Computed values

NNb$_2$S in P6$_3$/mmc
functional: PET-OMat-S (machine-learned potential)
bulk modulus B: 156 GPa

GaAl$_2$Sb$_3$ (gallium aluminum antimonide) in P3m1
functional: optPBE-vdW
bulk modulus B: 47 GPa

Ag$_2$S$_2$SnTe$_2$Zn in Ama2
functional: MACE-MPA-0 (machine-learned potential)
bulk modulus B: 36 GPa

LaMnNSi in P4/nmm
functional: PET-OMat-S (machine-learned potential)
bulk modulus B: 135 GPa

AuBr$_2$CsI in I4/mmm
functional: GGA-PBEsol
bulk modulus B: 15 GPa

In$_2$S$_2$Te in Immm
functional: GGA-PBEsol
bulk modulus B: 40 GPa

ScPd2Co in P4/mmm
functional: MACE-MPA-0 (machine-learned potential)
bulk modulus B: 137 GPa

L12 ZrIr3 in Pm-3m
functional: r²SCAN
bulk modulus B: 291 GPa

Ba$_2$Zr$_2$N$_5$ (barium zirconium nitride) in P4/mmm
functional: SG4
bulk modulus B: 110 GPa

Cr$_2$Ni$_2$AgAu$_3$ intermetallic in Fmmm, on the lattice of Cr2Pd2AgAu3
functional: GGA-PBEsol
bulk modulus B: 110 GPa

LiAg$_2$InCl$_6$ (lithium silver indium chloride) in R3
functional: PET-MAD-S 1.6 (machine-learned potential)
bulk modulus B: 31 GPa

HfFe4Ag in F-43m
functional: HSE
bulk modulus B: 124 GPa